Calculated properties

Task: estimate the r²SCAN ΔSCF result for an In atom (with a share of the trapped electrons; neighbours O at 2.12, 2.22, 2.27 and 2.28 Å; nearest metal In at 2.82 Å; 4.11 Å from the defect) at interstitial H (charge -1; as a hydroxyl; nearest metals In at 2.3 Å, Ga at 2.5 Å, In at 2.5 Å, Ga at 2.8 Å and Zn at 3.0 Å) in a-InGaZnO₄ model prepared by cooling at 3 K/ps (remark: not checked against measurements; a learned potential made the glass; metals trap two of the electrons, and in HSE06 such forms are almost never as stable as charge +1; without the cell's charged background, about 0.2 eV higher per unit of positive charge).
Answer: core-electron binding energy shift ΔCEBE of In 3d from the In mean in the defect-free film -0.78 eV

Q: What does transition-state theory on HSE06-D3(BJ)//r²SCAN+rVV10 give for the reaction [CH2O3S]H* + RuO4 → [CH2O3S]ORuO2(OH)* at a full inhibitor layer of methanesulfonic acid (bound by MeSO3H + NH2* → CH3SO3* + NH3; 3.4 per nm²) on amorphous Si3N4 with 4.3 NH2 and 4.3 NH per nm² (1.16 nm² cell, gas at 10 Pa) (remark: not checked against measurements; an unconfirmed saddle; its edge-sharing tetrahedra may be unusually reactive; one patch of a glass that a learned potential made; the slab has a lower form; with estimated vibrations)?
A: The Arrhenius activation energy at 250 °C, relative to the adsorbed state is 1.64 eV, the log10(k/s⁻¹) from the adsorbed state at 250 °C is -4.4, the log10 of the backward rate constant (s⁻¹) at 250 °C is -13.1 and the log10 of the reaction probability at 250 °C is -15.1.

Task: estimate the r²SCAN ΔSCF on r²SCAN+rVV10 geometries result for an N atom (bonded to N and O) of intact adsorbed N2O on hydroxylated (-111) face of monoclinic-phase HfO₂ bearing 2.3 terminal and 2.3 bridging OH groups per square nanometer (coverage 0.76 per nm²) (remark: its lab check passed, but had no case like this; less sure, as electrons probably drifted into a level that the hole pulls down).
Answer: N 1s binding energy (referenced to the vacuum level of the adsorbate-free surface, calibrated to one measured line) 411.01 eV

Q: What does HSE06 ΔSCF on r²SCAN geometries give for a Zn atom (neighbours O at 1.88, 1.97, 1.98 and 2.17 Å; nearest metal In at 2.90 Å; 3.97 Å from the defect) at interstitial H (charge +1; as a hydroxyl; nearest metals In at 2.5 Å, In at 2.5 Å, In at 3.0 Å, In at 3.0 Å and In at 3.0 Å) in a-In–Ga–Zn–O with cation ratio In:Ga:Zn = 5:1:3 (remark: not checked against measurements; a learned potential made the glass; without the cell's charged background, about 0.2 eV higher per unit of positive charge)?
A: The core-electron binding energy shift ΔCEBE of Zn 2p from the Zn mean in the defect-free film is 0.20 eV.

Q: What does rev-vdW-DF2 give for the cyclo[CH(O)CHCHCHCHCH] surface species on molybdenum (110)?
A: The total net Bader charge summed over the adsorbate atoms is -1.64 e, the change in work function due to adsorption of one adsorbate per 1.12 nm² is -0.68 eV and the largest harmonic frequency of the adsorbed species is 3056 cm-1.

Task: estimate the BEEF-vdW on rev-vdW-DF2 geometries result for an ordered monolayer of the thiol C12H10S (R-SH → RS* + H*, R = biphenyl-4-yl, H* on a surface anion) on bare monoclinic ZrO2(-111) (2.25 molecules per nm², 1 per cell) (remark: not checked against measurements).
Answer: monolayer formation energy per molecule from the uncoated substrate and the vapor (negative values favorable) -1.67 eV

Q: What does HISS give for molecular O₂ at an interstitial site in a-In-Ga-O (In:Ga atomic ratio 1:1) (at a site beside a void where it rests at charge 0 as a triplet O2 molecule, with O bonded to no metal, and O bonded to no metal) (remark: a learned potential made the glass; not checked against measurements, and a related check on crystals missed; one site in one model)?
A: The transition level (0/2-) below Ec is 1.27 eV, the acceptor level (0/1-) below Ec is 1.08 eV and the double acceptor level (1-/2-) below Ec is 1.45 eV.

Q: What does rev-vdW-DF2 give for the Ga_Mo defect 1.1 Å beneath the Si-terminated surface of tetragonal MoSi₂(112) (Ga relaxes off the site)?
A: The height of Ga relative to the top atomic plane of the clean surface is 1.18 Å, the Δr(Ga) relative to the lattice site is 2.35 Å, the shortest Ga–Si distance is 2.57 Å, the net Bader charge of Ga is 0.22 e and the maximum relaxation distance of any host atom is 0.46 Å.

Task: estimate the HSE06 on r²SCAN geometries result for an H atom (neighbours Ga at 1.59 Å (which has 4 O), Zn at 1.91 Å (3 O); nearest O at 2.83 and 2.83 Å) at an O vacancy holding one H (charge 0; as H on metal; the missing O was bonded to 2 Ga and 1 Zn; nearest metals Ga at 1.9 Å, Ga at 1.9 Å, Zn at 2.0 Å, Ga at 3.6 Å and Ga at 3.6 Å) in amorphous Ga-Zn oxide (Ga:Zn = 1:1) (remark: a learned potential made the glass; it may ionize in a larger cell; this form is never the stable one in HSE06).
Answer: site-projected s spin magnetisation (PAW sphere) 0.011 electrons

Task: estimate the HISS result for interstitial F in amorphous In-Ga-Zn oxide (In:Ga:Zn = 2:1:3) (at a site where it rests at charge -1 as a fluoride ion, with F bonded to Zn at 2.13 Å, In at 2.36 Å, In at 2.45 Å, Fermi level at the conduction band minimum, against ½F2) (remark: a learned potential made the glass; not checked against measurements; one site in one model).
Answer: formation energy at charge -1 -3.15 eV

Task: estimate the r²SCAN + a Boltzmann-Landauer line model result for a polycrystalline fcc Rh interconnect line with a 1 nm nonconducting liner (trench twice as deep as wide, 295 K, diffuse walls, grain length three times the conductor's width) (remark: not checked against measurements; some of the line model's inputs missed their lab checks; the functionals differ widely on the bulk resistivity).
Answer: R_line per unit length at trench CD = 12 nm 351 Ω/μm

Q: What does rev-vdW-DF2//r²SCAN+rVV10 give for acetone adsorbed on Si(100)-(2×1), with one Cl on each dimer atom (coverage 0.85 per nm², reacted: its O on 1 Si, 1 of its C on 1 Si, inserted into a surface bond, and in the surface 1 Si-Si bond opened) (remark: not checked against measurements; other products may be lower)?
A: The reaction energy for chemisorption from the gas, with reaction at the surface (negative = exothermic) is -0.50 eV.